At the PBEsol level, Cd3ZnTe2Se2 (No. 6) (P1 ordering, 58% unlike pairs) shows a ΔE_f of -0.47 eV/atom.